Calculated properties

Si (Fd-3m, cubic), Al on an interstitial site at the Frank sessile partial dislocation of interstitial type, Burgers vector 1/3⟨111⟩, line along ⟨110⟩, fault plane (111), core structure: 5/7 ring, with every atom fourfold, one defect per 15.4 Å of line | dielectric-dependent r²SCAN hybrid on r²SCAN geometries (remark: the same calculation in r2SCAN missed its lab check) | binding energy to the dislocation (positive if they attract, Fermi level at mid-gap, charge -1 at the core and +1 in the bulk) 1.58 eV